Formula  Symmetry  System  Method  Remark  Density of states within about 0.2 eV of the Fermi energy [states/eV per atom]
hexagonal AuBiIn  P63mc  -  LDA  -  0.479
Pt2Pd  I4/mmm  (110) surface, 3.9 Å film  LDA  doubtful  1.889
tetragonal LaZr8  I4/mmm  (001) slab, 4.5 Å thick film  HSE06  doubtful  0.921
tetragonal SnTiZr  P4/nmm  -  r2SCAN+SOC  -  0.901